Simulation summary

According to HSE06, a (100)-oriented slab of intermetallic WRh$_2$Co (about 8 Å thick ({0001} on the underlying hexagonal axes), with Ir for the outermost Co) has an electronic DOS in a window of about ±0.2 eV centered on the Fermi energy of 0.326 states/eV per atom, a spin polarization ratio near the Fermi energy of -10.54 % and a maximum atom-resolved spin moment of 2.057 μ_B.
According to PBEsol, orthorhombic intermetallic Mg$_3$TaTi$_2$Os$_6$ (space group Cmmm) has a polycrystalline longitudinal sound velocity of 4.796 km/s, a polycrystalline transverse sound velocity of 2.593 km/s and an elastic-constant Debye temperature T$_D$ of 350.5 K.
According to HSE06, Ga incorporated on the Al sublattice (Ga$_{Al}$) in C15 LaAl$_2$ (1 in 16) has an electronic DOS in a window of about ±0.4 eV centered on the Fermi energy of 0.461 states/eV per atom.
According to r2SCAN, tetragonal intermetallic TiNb$_3$Ni$_4$ (space group I4mm) has a theoretical E$_{gap}$ of 0.00 eV.